{"compound": "Ti6Al7", "space_group": "R-3m", "method": "HSE06 hybrid DFT", "electronic DOS in a window of about ±0.4 eV centered on the Fermi energy [states/eV per atom]": 0.374}
{"compound": "Ti4SnPN2", "space_group": "P-6m2", "system": "(11-20) slab, film thickness 6.2 Å", "method": "HSE06 hybrid DFT", "remark": "doubtful: it includes the strain energy of another functional's geometry", "surface energy γ [J/m2]": 1.8}
{"compound": "BaBi2O4", "space_group": "R-3m", "system": "sheet, 2 layers", "method": "rVV10", "ionization potential [eV]": 4.7}
{"compound": "In3GaTe2Se2", "space_group": "Pm", "method": "rVV10", "heat of formation [eV atom⁻¹]": -0.4}
{"compound": "ZrTiAs", "space_group": "I4/mmm", "method": "r²SCAN+SOC", "electronic DOS in a window of about ±0.4 eV centered on the Fermi energy [states/eV per atom]": 0.560}
{"compound": "MgAgCl3", "space_group": "P-31m", "method": "r2SCAN meta-GGA", "electron effective mass m* [m0]": 0.48}
{"compound": "Ni3PtTiSi3", "space_group": "Cmm2", "method": "HSE06 hybrid DFT", "electronic DOS in a window of about ±0.4 eV centered on the Fermi energy [states/eV per atom]": 0.298}
{"compound": "Sc5C", "space_group": "R-3m", "system": "(11-20) slab, film thickness 8.1 Å", "method": "r2SCAN meta-GGA", "average nearest-neighbor distance [Å]": 2.655, "geometric slab thickness excluding atomic radii [Å]": 6.529, "shortest interatomic contact [Å]": 2.148}